r2SCAN run on Sc4RuPd2In in R-3m, 99Ru Mössbauer spectrum finished: ruthenium isomer shift referenced to metallic ruthenium = 0.07 mm/s, ruthenium nuclear quadrupole coupling e²Qq = 0.33 mm/s, electric field gradient (EFG) V_zz at ruthenium nuclei = 4.21 ×10²¹ V/m², (V_xx − V_yy)/V_zz at the Ru site = 0.00
r2SCAN run on SrAg2RuF8 in P2/m, 99Ru Mössbauer spectrum finished: ruthenium isomer shift referenced to metallic ruthenium = -0.38 mm/s, ruthenium nuclear quadrupole coupling e²Qq = 1.34 mm/s, electric field gradient (EFG) V_zz at ruthenium nuclei = 17.2 ×10²¹ V/m², (V_xx − V_yy)/V_zz at the Ru site = 0.32
r2SCAN run on Sr4NiRuO8 in Cmmm, 99Ru Mössbauer spectrum finished: ruthenium isomer shift referenced to metallic ruthenium = 0.05 mm/s, ruthenium nuclear quadrupole coupling e²Qq = 0.05 mm/s, electric field gradient (EFG) V_zz at ruthenium nuclei = 0.66 ×10²¹ V/m², (V_xx − V_yy)/V_zz at the Ru site = 0.14
r2SCAN run on Zr5RuRh4 in P4/mmm, 99Ru Mössbauer spectrum finished: ruthenium isomer shift referenced to metallic ruthenium = -0.02 mm/s, ruthenium nuclear quadrupole coupling e²Qq = 0.13 mm/s, electric field gradient (EFG) V_zz at ruthenium nuclei = 1.72 ×10²¹ V/m², (V_xx − V_yy)/V_zz at the Ru site = 0.00
r2SCAN run on CaCrRuP2 in I-4m2, 99Ru Mössbauer spectrum finished: ruthenium isomer shift referenced to metallic ruthenium = -0.40 mm/s, ruthenium nuclear quadrupole coupling e²Qq = 0.25 mm/s, electric field gradient (EFG) V_zz at ruthenium nuclei = 3.19 ×10²¹ V/m², (V_xx − V_yy)/V_zz at the Ru site = 0.00
r2SCAN run on NaTlRuF6 in P312, 99Ru Mössbauer spectrum finished: ruthenium isomer shift referenced to metallic ruthenium = -0.34 mm/s, ruthenium nuclear quadrupole coupling e²Qq = 1.95 mm/s, electric field gradient (EFG) V_zz at ruthenium nuclei = 25.1 ×10²¹ V/m², (V_xx − V_yy)/V_zz at the Ru site = 0.08
r2SCAN run on NiRuTeO6 in P-31c, 99Ru Mössbauer spectrum finished: ruthenium isomer shift referenced to metallic ruthenium = -0.20 mm/s, ruthenium nuclear quadrupole coupling e²Qq = 0.24 mm/s, electric field gradient (EFG) V_zz at ruthenium nuclei = 3.10 ×10²¹ V/m², (V_xx − V_yy)/V_zz at the Ru site = 0.00
r2SCAN run on CaRu2GeC in Cmcm, 99Ru Mössbauer spectrum finished: ruthenium isomer shift referenced to metallic ruthenium = -0.21 mm/s, ruthenium nuclear quadrupole coupling e²Qq = -0.66 mm/s, electric field gradient (EFG) V_zz at ruthenium nuclei = -8.46 ×10²¹ V/m², (V_xx − V_yy)/V_zz at the Ru site = 0.80
r2SCAN run on La3RuAl in P-1, 99Ru Mössbauer spectrum finished: ruthenium isomer shift referenced to metallic ruthenium = 0.06 mm/s, ruthenium nuclear quadrupole coupling e²Qq = -0.92 mm/s, electric field gradient (EFG) V_zz at ruthenium nuclei = -11.9 ×10²¹ V/m², (V_xx − V_yy)/V_zz at the Ru site = 0.70
r2SCAN run on RuCuZn6 in Cmmm, 99Ru Mössbauer spectrum finished: ruthenium isomer shift referenced to metallic ruthenium = -0.60 mm/s, ruthenium nuclear quadrupole coupling e²Qq = -0.25 mm/s, electric field gradient (EFG) V_zz at ruthenium nuclei = -3.25 ×10²¹ V/m², (V_xx − V_yy)/V_zz at the Ru site = 0.17
r2SCAN run on K2RuO3 in P63/m, 99Ru Mössbauer spectrum finished: ruthenium isomer shift referenced to metallic ruthenium = 0.56 mm/s, ruthenium nuclear quadrupole coupling e²Qq = -0.70 mm/s, electric field gradient (EFG) V_zz at ruthenium nuclei = -9.07 ×10²¹ V/m², (V_xx − V_yy)/V_zz at the Ru site = 0.00
r2SCAN+rVV10 run on Na2Ru(OH)6 in P-3, 99Ru Mössbauer spectrum finished: ruthenium isomer shift referenced to metallic ruthenium = -0.25 mm/s, ruthenium nuclear quadrupole coupling e²Qq = -1.82 mm/s, electric field gradient (EFG) V_zz at ruthenium nuclei = -23.5 ×10²¹ V/m², (V_xx − V_yy)/V_zz at the Ru site = 0.02
r2SCAN run on EuRuO4 in Pbcn, 99Ru Mössbauer spectrum finished: ruthenium isomer shift referenced to metallic ruthenium = 0.09 mm/s, ruthenium nuclear quadrupole coupling e²Qq = 0.05 mm/s, electric field gradient (EFG) V_zz at ruthenium nuclei = 0.65 ×10²¹ V/m², (V_xx − V_yy)/V_zz at the Ru site = 0.19
r2SCAN run on RuCu4Zn5 in Pmmm, 99Ru Mössbauer spectrum finished: ruthenium isomer shift referenced to metallic ruthenium = -0.52 mm/s, ruthenium nuclear quadrupole coupling e²Qq = -0.15 mm/s, electric field gradient (EFG) V_zz at ruthenium nuclei = -1.95 ×10²¹ V/m², (V_xx − V_yy)/V_zz at the Ru site = 0.55
r2SCAN run on NdRuAsO in P4/nmm, 99Ru Mössbauer spectrum finished: ruthenium isomer shift referenced to metallic ruthenium = -0.49 mm/s, ruthenium nuclear quadrupole coupling e²Qq = 0.33 mm/s, electric field gradient (EFG) V_zz at ruthenium nuclei = 4.27 ×10²¹ V/m², (V_xx − V_yy)/V_zz at the Ru site = 0.00
r2SCAN+rVV10 run on AgRuF7 in P21/c, 99Ru Mössbauer spectrum finished: ruthenium isomer shift referenced to metallic ruthenium = 0.06 mm/s, ruthenium nuclear quadrupole coupling e²Qq = -0.26 mm/s, electric field gradient (EFG) V_zz at ruthenium nuclei = -3.40 ×10²¹ V/m², (V_xx − V_yy)/V_zz at the Ru site = 0.20
r2SCAN run on RuRh2Pt in I-4m2, 99Ru Mössbauer spectrum finished: ruthenium isomer shift referenced to metallic ruthenium = -0.20 mm/s, ruthenium nuclear quadrupole coupling e²Qq = -0.03 mm/s, electric field gradient (EFG) V_zz at ruthenium nuclei = -0.43 ×10²¹ V/m², (V_xx − V_yy)/V_zz at the Ru site = 0.00
r2SCAN run on TiRu4Sn3 in I4/mmm, 99Ru Mössbauer spectrum finished: ruthenium isomer shift referenced to metallic ruthenium = -0.64 mm/s, ruthenium nuclear quadrupole coupling e²Qq = 0.07 mm/s, electric field gradient (EFG) V_zz at ruthenium nuclei = 0.95 ×10²¹ V/m², (V_xx − V_yy)/V_zz at the Ru site = 0.23
r2SCAN run on Ca3RuN3 in Cmcm, 99Ru Mössbauer spectrum finished: ruthenium isomer shift referenced to metallic ruthenium = 0.26 mm/s, ruthenium nuclear quadrupole coupling e²Qq = -0.47 mm/s, electric field gradient (EFG) V_zz at ruthenium nuclei = -6.06 ×10²¹ V/m², (V_xx − V_yy)/V_zz at the Ru site = 0.30
r2SCAN run on Ru2ZrAl in Fm-3m, 99Ru Mössbauer spectrum finished: ruthenium isomer shift referenced to metallic ruthenium = -0.32 mm/s, ruthenium nuclear quadrupole coupling e²Qq = 0.00 mm/s
r2SCAN run on LaRuZn2 in Pnma, 99Ru Mössbauer spectrum finished: ruthenium isomer shift referenced to metallic ruthenium = -0.22 mm/s, ruthenium nuclear quadrupole coupling e²Qq = 1.33 mm/s, electric field gradient (EFG) V_zz at ruthenium nuclei = 17.1 ×10²¹ V/m², (V_xx − V_yy)/V_zz at the Ru site = 0.26
r2SCAN run on Mn5Ru in C2/m, 99Ru Mössbauer spectrum finished: ruthenium isomer shift referenced to metallic ruthenium = -0.15 mm/s, ruthenium nuclear quadrupole coupling e²Qq = 0.15 mm/s, electric field gradient (EFG) V_zz at ruthenium nuclei = 1.98 ×10²¹ V/m², (V_xx − V_yy)/V_zz at the Ru site = 0.50
r2SCAN run on Y3Ru2Ir in P4/mmm, 99Ru Mössbauer spectrum finished: ruthenium isomer shift referenced to metallic ruthenium = -0.20 mm/s, ruthenium nuclear quadrupole coupling e²Qq = 0.07 mm/s
r2SCAN+rVV10 run on Cs2RuCl5F in I4mm, 99Ru Mössbauer spectrum finished: ruthenium isomer shift referenced to metallic ruthenium = -0.34 mm/s, ruthenium nuclear quadrupole coupling e²Qq = 1.42 mm/s, electric field gradient (EFG) V_zz at ruthenium nuclei = 18.3 ×10²¹ V/m², (V_xx − V_yy)/V_zz at the Ru site = 0.00
r2SCAN run on Ca2RuGa3 in P63/mmc, 99Ru Mössbauer spectrum finished: ruthenium isomer shift referenced to metallic ruthenium = -0.35 mm/s, ruthenium nuclear quadrupole coupling e²Qq = -0.36 mm/s, electric field gradient (EFG) V_zz at ruthenium nuclei = -4.67 ×10²¹ V/m², (V_xx − V_yy)/V_zz at the Ru site = 0.00
r2SCAN run on YTiRuSi2 in I-4m2, 99Ru Mössbauer spectrum finished: ruthenium isomer shift referenced to metallic ruthenium = -0.25 mm/s, ruthenium nuclear quadrupole coupling e²Qq = 0.39 mm/s, electric field gradient (EFG) V_zz at ruthenium nuclei = 5.05 ×10²¹ V/m², (V_xx − V_yy)/V_zz at the Ru site = 0.00
r2SCAN run on RuPd8 in I4/mmm, 99Ru Mössbauer spectrum finished: ruthenium isomer shift referenced to metallic ruthenium = -0.30 mm/s, ruthenium nuclear quadrupole coupling e²Qq = -0.03 mm/s, electric field gradient (EFG) V_zz at ruthenium nuclei = -0.40 ×10²¹ V/m², (V_xx − V_yy)/V_zz at the Ru site = 0.00
r2SCAN run on Y3RuPt2InSn2 in Amm2, 99Ru Mössbauer spectrum finished: ruthenium isomer shift referenced to metallic ruthenium = -0.46 mm/s, ruthenium nuclear quadrupole coupling e²Qq = 0.80 mm/s, electric field gradient (EFG) V_zz at ruthenium nuclei = 10.3 ×10²¹ V/m², (V_xx − V_yy)/V_zz at the Ru site = 0.08
r2SCAN run on ScRuSb in P-62m, 99Ru Mössbauer spectrum finished: ruthenium isomer shift referenced to metallic ruthenium = -0.58 mm/s, ruthenium nuclear quadrupole coupling e²Qq = -0.11 mm/s, electric field gradient (EFG) V_zz at ruthenium nuclei = -1.37 ×10²¹ V/m², (V_xx − V_yy)/V_zz at the Ru site = 0.65
r2SCAN run on LaScRuGe2 in I-4m2, 99Ru Mössbauer spectrum finished: ruthenium isomer shift referenced to metallic ruthenium = -0.46 mm/s, ruthenium nuclear quadrupole coupling e²Qq = 0.00 mm/s, electric field gradient (EFG) V_zz at ruthenium nuclei = 0.059 ×10²¹ V/m², (V_xx − V_yy)/V_zz at the Ru site = 0.00
r2SCAN run on RuAgZn in P4/nmm, 99Ru Mössbauer spectrum finished: ruthenium isomer shift referenced to metallic ruthenium = -0.13 mm/s, ruthenium nuclear quadrupole coupling e²Qq = -0.07 mm/s, electric field gradient (EFG) V_zz at ruthenium nuclei = -0.93 ×10²¹ V/m², (V_xx − V_yy)/V_zz at the Ru site = 0.00
r2SCAN run on CoRuP in F-43m, 99Ru Mössbauer spectrum finished: ruthenium isomer shift referenced to metallic ruthenium = -0.31 mm/s, ruthenium nuclear quadrupole coupling e²Qq = -0.09 mm/s, electric field gradient (EFG) V_zz at ruthenium nuclei = -1.13 ×10²¹ V/m², (V_xx − V_yy)/V_zz at the Ru site = 0.03